Simulation summary

When EuTb2S4 (space group I-42d, #122) is calculated with DFT-HSE06 (remark: 4f levels left out), the calculated band gap is 1.64 eV. We ran DFT-HSE06 on Rb4CdCl6 (space group R-3c) and found that its calculated band gap is 5.39 eV. We ran DD-r²SCANH with spin-orbit coupling on wurtzite-derived ZnSiN2 and found that its calculated band gap is 5.57 eV. We ran DD-r²SCANH with spin-orbit coupling on CdInSbTe (space group R3m, #160) and found that its calculated band gap is 0.67 eV. We ran DFT-HSE06 on MnSnF6 (space group R-3) and found that its calculated band gap is 4.11 eV. We ran DFT-HSE06 on Ga3O3(AsO4) (space group R3m, #160) and found that its calculated band gap is 4.64 eV. When NaGe2N3 (space group Cmc2_1, #36) is calculated with an optimally tuned hybrid with spin-orbit coupling, the calculated band gap is 4.51 eV. We ran DD-RSH-CAM with spin-orbit coupling on Al8BiAs7 (space group F-43m, #216) and found that its calculated band gap is 1.09 eV. When K2ZrTe3 (space group P2_1/c, #14) is calculated with DFT-HSE06, the calculated band gap is 0.72 eV. When CaRh2O4 (space group Pnma) is calculated with DFT-r2SCAN, the calculated band gap is 1.22 eV. When Cu2MgSiTe3S (space group Cm, #8) is calculated with DFT-HSE06, the calculated band gap is 1.72 eV. We ran DFT-HSE06 on WTe3O12 (space group R-3, #148) and found that its calculated band gap is 3.47 eV.